DFT results

DFT-HSE06 gives MgLa12In3 in P4/mmm a density of states within about 0.4 eV of the Fermi energy of 1.063 states/eV per atom. DFT-PBEsol predicts that a neutral missing Mg atom (v_Mg) in trigonal HgMgTe4Zn2 in P3m1 (32-atom simulation cell, with respect to the elemental phases) has a formation energy of 3.10 eV. DFT-r2SCAN predicts that HgZn2S3 in Pmm2 has an E_f of -0.72 eV atom⁻¹. rMS-RPBEl gives trigonal Au2MgSrZn2 in P-3m1 (remark: doubtful: it includes the strain energy of another functional's geometry) an E_f of -0.55 eV atom⁻¹. DFT-r2SCAN predicts that monoclinic BC3V6 in C2/m has a density of states within about 0.4 eV of the Fermi energy of 0.457 states/eV per atom and a mixing enthalpy with respect to Cmcm V3C2 and Cmcm V3B2 of 47.74 meV atom⁻¹. DFT-r2SCAN predicts that tetragonal MoO6Sn2 in P42/mnm has a largest on-site spin moment of 1.260 μ_B. DFT-r2SCAN gives Hf at the Cu position (Hf_Cu) in rhombohedral CuO2Sc (1 out of 7) a lattice parameter a of 3.218 angstrom, a c-axis lattice parameter of 17.30 angstrom, an average distance from the dopant site to its 2 nearest neighbors of 2.000 angstrom and a relative change in volume per atom of 1.706 %. r2SCAN+SOC predicts that Au at the Rh position (Au_Rh) in cubic AlRhY4 in F-43m (1 out of 4) has a substitution energy E_sub of 0.09 eV. DFT-r2SCAN predicts that a neutral Nb-on-Ge antisite defect (Nb_Ge) in tetragonal Ge2Nb3 in P4/mbm (30 atoms per supercell) has a density of states within about 0.4 eV of the Fermi energy of 0.527 states/eV per atom. DFT (LDA) gives the (110) facet of tetragonal CdZr in P4/nmm (thickness t = 4.3 Å) (remark: doubtful: it includes the strain energy of another functional's geometry) a surface energy γ of 1.45 J/m2. HSE12 predicts that a neutral missing B atom (v_B) in tetragonal BNi2RhSc in P4/mmm (30 atoms per supercell) has a density of states within about 0.4 eV of the Fermi energy of 0.289 states/eV per atom. DFT (LDA) predicts that the (001) facet of monoclinic FeSbTe in P21/c (thickness t = 11.7 Å) (remark: doubtful: it includes the strain energy of another functional's geometry) has a surface energy γ of 1.21 J/m2.